compound  symmetry  case  functional  remark  result
Ir_3 cluster on low-cristobalite SiO2(101) with 4.9 single silanol groups per square nanometre  -  unreacted with the surface  r²SCAN+rVV10  this method missed its lab check; may include a change of the surface itself; rests on an intact structure that is metastable against reacting with the surface  energy of the heaped or upright form less the flat-lying form -0.28 eV
alpha-Al2O3  R-3c  S on O's site, neutral  DFT-HSE06  -  minimum principal value of the onsite force-constant tensor Φ_ii of the sulfur atom 13.0 eV/Å²; on-site force constant of S along the intermediate principal axis 29.6 eV/Å²; on-site spring constant k_max of sulfur in the direction of greatest stiffness 40.4 eV/Å²
reaction SiCl2I* → SiCl2* + I* on Si-terminated ZrSi2(021) (axes c < a < b)  -  -  optB88-vdW//rev-vdW-DF2  not checked against measurements  ΔE of reaction with adsorbates at infinite separation -0.83 eV
amorphous InGaZnO4 (cooled at 3 K/ps)  -  O atom (bonded to 2 Ga and 1 Zn; 3.21 Å from the defect) at an O vacancy holding one H (charge +1; as H on metal; the missing O was bonded to 1 Ga and 2 Zn; nearest metals Ga at 1.5 Å, Zn at 2.0 Å, Zn at 2.6 Å, Ga at 2.9 Å and Ga at 2.9 Å)  DFT-r2SCAN  not checked against measurements; a learned potential made the glass; includes a lasting rearrangement of the glass; without the cell's charged background, about 0.2 eV higher per unit of positive charge; with the core hole its sign may differ  O 1s binding energy shift in the initial-state approximation, relative to the O mean in the pristine film 0.20 eV; O 1s binding energy shift without final-state effects, relative to the same atom in the absence of the defect -0.18 eV
B3 AlP  -  point defect O_P, dopant-favourable growth limit, (Δμ_O, Δμ_P) = (-5.51, -1.49) eV with respect to the elements  r²SCAN with HSE06 band edges  not checked against measurements  defect formation energy at the valence band maximum (q = +1) 1.14 eV; defect formation energy at the valence band maximum (q = -1) 4.99 eV
a shorted capacitor of polar (Pca21) Hf0.5Zr0.5O2 (111) between Ru(0001) electrodes  -  6 cation planes thick, ordered alloy, hcp Ru strained to fit the film, abrupt single-domain model, polarization counted from cubic fluorite, with 1/4 O removed for each outermost cation at its top interface, polarized toward the top interface  TASK on r²SCAN+rVV10 geometries  not checked against measurements  Δ(E_CBM − E_F) at the top interface relative to the stoichiometric termination -0.18 eV
La substituting for Hf paired with an O vacancy at the 180° domain wall on (110) in polar orthorhombic (Pca2₁) Hf0.5Zr0.5O2  -  with the tetragonal pattern reversed and the polar layers in register, cations ordered in planes that alternate along c, charge +1, defect at (0, 0, 0) and (0.25, -0.25, 0.25) of the non-polar parent's cell, 3-fold O site, one defect per 74 Å² of wall, wall moving with oxygen crossing the cation plane  PBEsol on r²SCAN+rVV10 geometries  not checked against measurements; depends on the cell's width  energy barrier for moving the defect-free domain wall over the same wall area 0.256 eV
gaseous ZnEt(OiPr)  -  name: ethyl(isopropoxo)zinc  ωB97M-V//ωB97X-D3(BJ)  -  energy of the relaxed cation relative to the cation at the neutral geometry -0.38 eV